First-principles data

[PBEsol ΔSCF on r2SCAN+rVV10 geometries] HfO₂(1̄11) (monoclinic, hydroxylated, 2.3 terminal OH nm⁻² + 2.3 bridging OH nm⁻²), C atom (in C13H17HfO; bonded to 3 H and C; one of 2 alike) of the adsorbed product of the step O-H* + Hf(MeCp)2Me(OMe) → O-Hf(MeCp)2(OMe)* + CH4, adsorption density 0.76 nm⁻² (remark: not checked against measurements; the product may have lower forms): core-level C 1s binding-energy shift (relative to C bonded to 3 H and C in gaseous Hf(MeCp)2Me(OMe)) = -0.26 eV
[scalar-relativistic MP2] an isolated pair of neutral Ti and I atoms, lowest electronic state found, spin-unrestricted (remark: unlike r2SCAN's): difference between the numbers of majority- and minority-spin electrons at 1 Å = 1, difference between the numbers of majority- and minority-spin electrons at 1.3 Å = 3
[TASK on r2SCAN geometries] 3C-SiC (F-43m) with In on 0.926% of the Si sites (4.5×10²⁰ cm⁻³), periodic array of neutral dopants, at the undoped r2SCAN lattice, no spin-orbit coupling (remark: not checked against measurements; its carriers are neither clearly free nor bound): net magnetic moment per dopant = 0.15 Bohr magnetons, local magnetic moment of In = 0.01 Bohr magnetons, spin moment on the atoms adjacent to In = 0.03 Bohr magnetons
[r2SCAN+rVV10] monolayer of GeS isostructural with SnS, in a form with the polar displacement along the diagonal, on its own relaxed lattice (remark: not checked against measurements): total-energy difference E − E(polar) = 166.40 meV per 4-atom cell
[rev-vdW-DF2 in Quantum ESPRESSO on VASP's geometries] antiparallel bilayer of InSe midway between AbbA BaaB and AbbA CbbC stacking, stacking notation starts at the bottom, capitals mark anions (remark: not checked against measurements; sensitive to the choice of valence shells): energy relative to AbbA BaaB stacking = 13.78 meV per unit cell
[B2GP-PLYP-D3(BJ)//ωB97X-D3(BJ)] gas-phase ion-pair formation e⁻ + Me2O → CH2OMe⁺ + H⁻ + e⁻, parent molecule: dimethyl ether (remark: not checked against measurements): thermochemical threshold at 0 K = 10.42 eV
[r2SCAN with spin–orbit coupling] MnP-type PdSi (Pnma) (remark: not checked against measurements): electron-phonon mass enhancement parameter λ = 0.368, λtr (∥ a) = 0.423, λtr along the b axis = 0.445, transport electron-phonon coupling constant λtr along c = 0.363, ω_log = 16.9 meV
[scalar-relativistic LDA] pair of neutral Ti and Lu atoms in vacuum, lowest-lying state found, central collision (b = 0), energy in the centre-of-mass frame (remark: not checked against measurements): distance of closest approach at 1 eV = 1.738 Å, distance of closest approach at 3 eV = 1.650 Å, distance of closest approach at 10 eV = 1.490 Å, distance of closest approach at 30 eV = 1.290 Å, distance of closest approach at 100 eV = 1.043 Å, distance of closest approach at 300 eV = 0.828 Å
[r2SCAN molecular dynamics] fluorinated α-Al2O3(0001), with 15.3 bridging F per nm², recoil ejection of AlF from the surface, kick along the outward normal to the group AlF as a whole with ligands that it shared with its neighbours, which has 3 Al-O, 2 Al-F and 1 F-Al bonds to the surface and whose Al lies 0.84 Å below the highest atom, 1.37 nm² cell at 0 K, one trajectory after a recoil of 7.416 eV (remark: may be off, as the trajectory didn't conserve energy well): maximum slab-atom displacement d_max as the AlF₃ clears the surface = 0.40 Å
[DFT-HSE06] polar orthorhombic (Pca21) ZrO2 with Se on 1.56% of the anion sites, stress-free, Zr32O63Se cell, single domain, axis 1 the long one and 3 along the polarization as counted from fluorite (remark: not checked against measurements): e33 = -1.50 C/m2, e31 = -2.10 C/m2, e32 = -1.90 C/m2, e15 = -0.35 C/m2, e24 = 0.67 C/m2
[DFT-PBEsol] P substituting for Al at the Σ5 (310)[001] symmetric tilt grain boundary in L12 Al3Sc, one solute atom per 1.06 nm² (remark: not checked against measurements): Rice-Wang change in work of separation per solute atom, solute at its most stable site on either fracture surface (negative if embrittling) = -0.58 eV
[PBEsol on r2SCAN geometries] AlRu (Pm3̄m), nickel on a ruthenium site at an antiphase domain boundary lying on (110), R = 1/2[11̄1], after in-plane sliding away from the ideal structure (remark: not checked against measurements): ΔE_seg (site adjacent to the fault plane, nearest position, negative = segregation favored) = 0.437 eV, segregation energy at the lowest-energy site near the fault (negative = bound) = -0.020 eV
[DFT-PBEsol] polar orthorhombic Hf₀.₅Zr₀.₅O₂ (space group 29) with cation-site Ga at 6.25% and compensating O vacancies on 1.56% of the O sublattice, (111) film, +1% biaxial strain, Hf₁₅Zr₁₅Ga₂O₆₃ SQS cell, single domain, axis 1 = long axis, axis 3 ∥ P (fluorite reference) (remark: not checked against measurements): e33 = -1.18 C/m2, e31 = -1.82 C/m2, e32 = -1.56 C/m2, e15 = -0.30 C/m2, e24 = 0.86 C/m2
[r2SCAN+rVV10] fluorinated bixbyite In₂O₃(111) with a surface F density of 10.1 × 10¹⁴ cm⁻², surface In atom (bonded to 3 O and 4 F; 1.9 Å below the surface's top heavy atom) (remark: one of several forms of this termination): distance from In to its nearest bonded O neighbour = 2.09 Å, maximum In–O bond length = 2.40 Å, distance from In to its nearest bonded F neighbour = 2.11 Å, maximum In–F bond length = 2.27 Å
[LAK] Al substituting for Ti in a stack of amorphous HfO₂ sandwiched between Ti₃AlC(001) electrodes, on a site coordinated to 4 Al + 1 C + 1 O in the electrode plane adjoining interface 1, at an areal concentration of 7.2×10¹³ cm⁻² (remark: one site in one model): Bader charge of the Al atom = 1.52 e
[LAK] B1 YSe, structure optimized with r2SCAN (remark: the lattice has imaginary phonons at 295 K in one or more functionals): average Fermi velocity = 9.17 ×10⁵ m/s
[ωB97M-V//ωB97X-D3(BJ)] gaseous Zn(NH2), name: amidozinc (remark: not checked against measurements): vertical ionisation energy (VIE) = 8.02 eV, adiabatic IE = 7.97 eV, vertical electron affinity (VEA) = 1.11 eV, adiabatic electron affinity EA_ad = 1.21 eV, anion VDE = 1.30 eV
[r2SCAN + Boltzmann transport] hcp Ru(0001) roughened by 0.75 monolayer of its own atoms on random lattice sites, 2-sample average, 101 Å² lateral cell (remark: this method missed its lab check): surface diffuseness 1 − p (0 = fully specular) = 0.736, surface-scattering contribution to the resistivity–thickness product per surface, thick-film limit = 5.27 μΩ cm nm
[rev-vdW-DF2//r2SCAN+rVV10] H-covered Si(001)-2×1 with unrebonded SB steps, reaction SiCl4(g) + H* → SiCl3* + HCl(g) (exchange with a surface group; the two bonds swap partners) at a surface Si atom at a step's edge, 4.73 nm² cell (remark: not checked against measurements): reactant adsorption energy (negative if bound) = -0.32 eV, energy of the separated products relative to the separated reactants = 0.77 eV, energy of the adsorbed products relative to the separated reactants, before desorption = 0.58 eV, desorption energy E_des (gaseous product) = 0.19 eV
[DFT-r2SCAN] In-Zn-O in the amorphous phase (In:Zn at. ratio 1:3), O atom (bonded to 3 In and 1 Zn; to 3 In and 2 Zn without the defect; 2.68 Å from the defect) at an O vacancy holding two H (charge +2; as one H on metal and a hydroxyl; the missing O was bonded to 3 In and 1 Zn; nearest metals Zn at 2.1 Å, In at 2.1 Å, In at 2.2 Å, In at 2.7 Å and Zn at 2.8 Å) (remark: such values missed their lab check; a learned potential made the glass): ¹⁷O NMR quadrupolar coupling parameter C_Q = 5.58 MHz, quadrupole asymmetry parameter η = 0.59
[LAK on r2SCAN geometries] InGaZnO₄ (amorphous, low density, 5.24 g/cm³), Ga atom (bonded to 4 O; 2.54 Å from the defect) at interstitial H (charge -1; as a hydroxyl; nearest metals Zn at 2.5 Å, Ga at 2.5 Å, In at 2.6 Å, In at 2.7 Å and Zn at 3.0 Å) (remark: such values missed their lab check; a learned potential made the glass; metals trap two of the electrons, and in HSE06 such forms are almost never as stable as charge +1; includes a lasting rearrangement of the glass): ⁷¹Ga NMR quadrupolar coupling parameter C_Q = -22.3 MHz
[B3LYP-D4/C-PCM with 12 explicit outer waters] aqueous [Zr(OH)6]²⁻, octahedral, singlet: average Zr–O distance to the hydroxo ligands = 2.123 Å, average number of H-bonds donated to outer-shell waters = 4, mean count of accepted hydrogen bonds from outer-sphere water = 10
[harmonic transition-state theory on r2SCAN+rVV10//rev-vdW-DF2] reaction BC* → B* + C* on Si-terminated tetragonal MoSi2(112) (remark: the same calculation in rev-vdW-DF2 missed its lab check on barriers; the surface itself rearranges; an adsorbed atom has sunk below the surface; the saddle has no imaginary mode on a rigid slab): common logarithm of the rate constant of the back reaction in s⁻¹ per site, at 300 °C and unit coverages = 2.9
[optB88-vdW//rev-vdW-DF2] C₂H₄* on Ir(111), 1.03 nm² of surface per periodic cell: ΔE_ads per adsorbate (mean, 6.8 nm^-2, negative = exothermic) = -0.96 eV
[optB88-vdW//r2SCAN+rVV10] clean TiN(100), tricarbonyl(trimethylenemethane)ruthenium adsorbed on a full inhibitor layer of hexanethiol (bound by HexSH → C6H13S* + ½ H2; 5.6 per nm²), cell footprint 1.78 nm² (remark: not checked against measurements; its electronic state is in doubt): molecular ΔE_ads (negative for binding) = -0.41 eV
[RPBE//r2SCAN+rVV10] clean 2×1-reconstructed Si(001) surface with one As impurity just beneath the reaction site, reaction PH3(g) → PH2* + H* (dissociative adsorption) at the two atoms of one dimer (bare Si and bare Si), cell cross-section 2.36 nm² parallel to the surface (remark: r2SCAN+rVV10 missed its lab check on barriers; its electronic state is in doubt): backward reaction barrier = 1.64 eV
[r2SCAN with HSE06 band edges] zinc-blende GaAs (F-43m), Pt on Ga's site (remark: spin-orbit coupling matters here, and is left out; less sure for a partly filled d or f shell): trap level Et − Ev (0/-) = 0.76 eV, trap depth Ec − Et (0/-) = 0.60 eV
[ωB97M-V//PBE0-D3(BJ)] gaseous [W(NH2)5]2 (remark: spin-contaminated; a ground state's spin is unsure): multiplicity (2S + 1) of the ground state = 1
[r2SCAN+rVV10] B-doped anatase TiO₂ with 2 B substituting for Ti and 1 oxygen vacancy per 16 formula units, most stable ordering identified (P1̄), optimized at zero stress (remark: not checked against measurements): mean Ti–X distance (X = bonded atom) = 1.931 Å, d_min of Ti bonds = 1.798 Å, Ti effective coordination number = 5.6, maximum atomic displacement of Ti relative to its ideal position = 0.33 Å, mean B–X distance (X = bonded atom) = 1.372 Å, d_min of B bonds = 1.350 Å
[r2SCAN-D4//ωB97X-D3(BJ)] gas-phase dissociative ionization e⁻ + InCl2(StBu) → InCl2⁺ + StBu + 2 e⁻ (remark: not checked against measurements): thermochemical threshold at 0 K = 11.01 eV
[ωB97M-V/SMD//B3LYP-D4 with no outer waters] aqueous [CrO(O2)2(OH)]⁻, roughly pentagonal pyramidal, singlet, ligand bound by 4 O; ligand, in any protonation state: peroxide: lowest Wiberg bond order from Cr to the ligand's O = 0.67, highest Wiberg bond order from Cr to the ligand's O = 0.71, Wiberg bond order between Cr and the oxo ligand = 1.97, Wiberg bond index (WBI) between Cr and the hydroxo ligand = 0.61
[LAK + Landauer transport] asymmetric 35° grain boundary (4 -7 7)/(-8 -3 3) in D022 Al3Ti (remark: the same calculation in r2SCAN missed its lab check on pure metals' clean boundaries; a form of nearly equal energy has another resistance; without spin, though a magnetic state lies lower): areal resistance = 2.38 fΩ m², mean probability of electron backscattering into the (4 7̄ 7) grain for incidence from that grain = 55.2 %, mean probability of electron backscattering into the (8̄ 3̄ 3) grain for incidence from that grain = 56.4 %, specific Landauer conductance (per unit area) = 0.2346 ×10¹⁵ S/m²